Calculated properties

* BiSbS3 (No. 62): HSE06 hybrid DFT calculated least direct gap 1.85 eV